Relaxed structures from a DFT study of BF3 adsorbed on bare GaN(10-10)

They can include metastable forms and reference structures, such as a clean host or a free molecule. Learned potentials proposed many of the starting structures, and made any amorphous part.

A slab (BF3Ga48N48), relaxed in r2SCAN+rVV10 with the first 48 atoms held:
100
Lattice="10.8451 0 0 -4.9375 9.0948 0 0 0 26" pbc="T T F"
N 8.517 0.959 5
N 0.464 2.475 5
N 3.256 3.991 5
N 6.048 5.507 5
N -2.005 7.022 5
N 0.787 8.538 5
Ga 1.319 0.9 5.248
Ga 4.111 2.416 5.248
Ga 6.903 3.932 5.249
Ga -1.15 5.448 5.248
Ga 1.642 6.963 5.248
Ga 4.434 8.479 5.248
Ga 6.825 0.746 5.797
Ga -1.228 2.262 5.797
Ga 1.564 3.777 5.797
Ga 4.356 5.293 5.797
Ga -3.697 6.809 5.797
Ga -0.904 8.325 5.797
N 3.105 0.939 5.881
N 5.897 2.455 5.882
N -2.155 3.97 5.882
N 0.637 5.486 5.881
N 3.429 7.002 5.881
N -4.624 8.518 5.881
N 7.118 0.207 7.729
N -0.935 1.723 7.729
N 1.857 3.238 7.729
N 4.649 4.754 7.729
N -3.404 6.27 7.729
N -0.612 7.786 7.729
Ga -0.011 0.02 7.779
Ga 2.781 1.536 7.779
Ga 5.574 3.052 7.779
Ga -2.48 4.567 7.779
Ga 0.313 6.083 7.779
Ga 3.105 7.599 7.779
N 1.699 0.199 8.649
Ga 8.215 1.515 8.622
N 4.491 1.715 8.649
Ga 0.163 3.03 8.622
N 7.283 3.232 8.65
Ga 2.955 4.546 8.622
N -0.769 4.747 8.649
Ga 5.747 6.062 8.622
N 2.023 6.262 8.649
Ga -2.306 7.577 8.622
N 4.815 7.778 8.649
Ga 0.486 9.093 8.622
Ga 1.398 0.753 10.508
N 8.518 0.958 10.483
Ga 4.187 2.27 10.508
N 0.466 2.472 10.481
Ga 6.979 3.791 10.508
N 3.257 3.989 10.483
Ga -1.078 5.315 10.495
N 6.055 5.508 10.48
Ga 1.719 6.822 10.507
N -2.005 7.023 10.476
Ga 4.515 8.336 10.508
N 0.782 8.533 10.479
Ga 6.803 0.775 11.349
Ga -1.239 2.283 11.348
Ga 1.552 3.799 11.348
Ga 4.344 5.328 11.349
N 3.086 0.971 11.401
N 5.884 2.479 11.39
N -2.15 3.996 11.405
N 0.613 5.496 11.405
Ga -3.71 6.854 11.365
N 3.415 7.027 11.389
Ga -0.935 8.36 11.365
N -4.641 8.552 11.401
N 7.134 0.178 13.242
N 4.664 4.725 13.243
N -3.393 6.249 13.223
N -0.6 7.766 13.223
Ga 2.788 1.468 13.347
N -0.912 1.706 13.262
Ga 5.579 3.012 13.323
N 1.859 3.211 13.262
Ga 8.321 4.537 13.28
Ga 0.362 6.104 13.28
Ga 3.135 7.573 13.323
Ga -4.895 9.072 13.347
Ga 5.344 0.134 13.879
Ga 8.135 1.648 13.885
Ga 0.099 3.147 13.899
Ga 2.886 4.686 13.885
Ga 5.677 6.202 13.879
N 4.488 1.71 14.116
N 7.279 3.221 14.092
N 2.033 6.261 14.093
Ga -2.344 7.646 14.056
N 4.821 7.779 14.116
N 1.718 0.165 14.153
N -0.789 4.782 14.18
F -1.764 6.575 15.603
B -1.016 5.202 15.655
F -1.857 4.365 16.322
F 0.143 5.456 16.321
